Computed values

crystal	symmetry	case	theory	remark	result
Rb$_{2}$AgNbS$_{4}$ (010) surface	Fddd, no. 70	thickness t = 13.5 Å	rev-vdW-DF2	doubtful: it includes the strain energy of another functional's geometry	surface formation energy 0.29 J/m²
TiCo$_{7}$	Fm$\bar{3}$m, no. 225	neutral cobalt vacancy (next to 12 Co), 32-atom supercell	DFT (PBEsol)	-	near-Fermi-level density of states (DOS, window half-width ≈ 0.4 eV) 1.237 states/eV per atom; near-E$_{F}$ spin polarization -44.60 %; net spin magnetization integrated over the cell 35.34 Bohr magnetons; maximum site-projected spin moment 1.651 Bohr magnetons
YFBr2	-	neutral Br vacancy in a sheet, 36-atom cell	HSE12s	doubtful	electron affinity χ 3.28 eV
CaZnSbH	R-3m	(11-20) surface, 8.6 Å film	TM	-	ionization energy 4.36 eV